[DFT-HSE06] interstitial oxygen in a monoclinic HfO₂(010) stack between TiN(001) electrodes, enriched by 7.5 O per nm², 9.4×10¹³ cm⁻² in the outer plane of the electrode at interface 1 (remark: one site in one model; the defect moves or rebonds away from this site; includes a wider rearrangement of the stack; not checked against measurements): formation energy at the electrode's Fermi level (against O2 molecules) = -2.27 eV
[LAK] interstitial H in a stack of amorphous ZrO₂ sandwiched between TiN(001) electrodes, 8.4 Å from the electrode's outer plane at interface 1, in the amorphous ZrO₂, 8.6×10¹³ per cm² (remark: one site in one model; includes a wider rearrangement of the stack; only one void was searched; not checked against measurements): formation energy at the electrode's Fermi level (against H2 molecules) = -0.72 eV